Calculated properties

bare α-quartz SiO2(0001), closed by siloxane bridges, reaction SiH(NMe2)3 → SiH(NMe2)2* + NMe2* (dissociative adsorption), 1.44 nm² cell by r2SCAN+rVV10 (remark: this method missed its lab check on barriers; may be largely strain) -> intrinsic activation energy (adsorbed state to transition state) 3.58 eV, energy of the transition state with respect to the infinitely separated reactants 3.09 eV, overall ΔE‡ (greatest rise from any state to any that follows it) 3.58 eV
bare monoclinic HfO2(-111), surface O atom (bonded to 3 Hf, and to Zr of the adsorbate; 0.5 Å below the adsorbate-free surface's top heavy atom; one of 2 alike) beside the adsorbed product of the step Zr(NMe2)4 → Zr(NMe2)3* + NMe2*, coverage 0.76 per nm² by r2SCAN+rVV10 (remark: the product may have lower forms) -> minimum O–Hf bond length 2.24 angstrom, distance from O to its farthest bonded Hf neighbor 2.36 angstrom, interatomic distance of the O-Zr bond (substrate to adsorbate) 2.31 angstrom